- ThPu₂O₆ (P3̄m1, No. 164): r²SCAN magnetic moment at the Pu site 3.67 μB
- EuLuF₅ (C2/c, No. 15): r²SCAN magnetic moment at the Eu site 6.80 μB
- PbPuCl6 (R-3): r2SCAN+rVV10 magnetic moment at the Pu site 3.87 μB
- Rb4CaPu3O12 (Im-3m): r²SCAN magnetic moment at the Pu site 1.97 μB
- Ca₂YIn₂ (P4/mbm, No. 127): r²SCAN magnetic moment at the Y site 0.30 μB, magnetic moment at the In site -0.03 μB
- FeTiO4 (I-4m2): r2SCAN+U magnetic moment at the Ti site 0.04 μB
- Ba3Pa2PuAs6 (C2/m): r2SCAN+rVV10 magnetic moment at the Pa site 0.18 μB, magnetic moment at the Pu site 4.88 μB
- Sc₈NiSn₂ (C2/m, No. 12): r²SCAN magnetic moment at the Sn site -0.03 μB
- Ta₃Mn₄Al (P4/mmm, No. 123): r²SCAN magnetic moment at the Al site -0.11 μB
- Li2GdYF8 (I-4): r²SCAN magnetic moment at the Gd site 6.87 μB
- Hg₂PuO₅ (C2/c, No. 15): r²SCAN magnetic moment at the Pu site 1.72 μB
- VMnGa2 (P4/mmm): r²SCAN magnetic moment at the V site -1.06 μB, magnetic moment at the Mn site 3.57 μB
- RaAgF₆ (R3̄m, No. 166): r²SCAN magnetic moment at the Ag site 0.46 μB, magnetic moment at the F site 0.08 μB
- La3FeO7 (Cmcm): r2SCAN+U magnetic moment at the Fe site 2.93 μB
- C₄H₁₄Br₂N₂NiO₆ (P2₁/c, No. 14): r2SCAN+U+rVV10 magnetic moment at the Ni site 1.73 μB
- InMoO4 (Cmmm): r2SCAN+U magnetic moment at the Mo site 0.56 μB